Simulation summary

DFT-PBEsol gives a Zr substitutional on Y in Y2CrAgC (P4/mmm, #123) (substituted fraction x = 1/12) a density of states within about 0.4 eV of the Fermi level of 0.607 states/eV per atom, a spin polarisation near the Fermi level of -18.83 %, a net spin moment of the cell of 13.32 μB and a largest spin moment on one atom of 1.929 μB.